| Formula | Symmetry | Method | Phonon thermal conductivity along a at 300 K from the BTE with HSE06 force constants [W m-1 K-1] | Lattice thermal conductivity along the b axis at 300 K from the Boltzmann transport equation with HSE06 [W m-1 K-1] | HSE06 lattice thermal conductivity κ_lat in the c direction at 300 K from the phonon Boltzmann equation [W m-1 K-1] | Phonon mean-free-path at a normalised accumulated thermal conductivity of 0.5 at 300 K (Peierls–Boltzmann equation, HSE06) [nm] | Orientation-averaged phonon thermal conductivity at 300 K excluding phonon-isotope scattering (BTE with the HSE06 hybrid functional) [W m-1 K-1] | Four-phonon scattering fraction for heat-carrying phonons at 300 K (BTE, HSE06) [%] |
|---|---|---|---|---|---|---|---|---|
| NaPt₂Se₃ | P6₃mc | DFT-HSE06 | 3.41 | 3.41 | 0.32 | 34.9 | 2.44 | 10.4 |